Computed values

With r²SCAN, we obtain for K3AgF4 (P63/mmc, hexagonal) (remark: doubtful) a hole effective mass (harmonic mean over directions) of 2.366 m_e.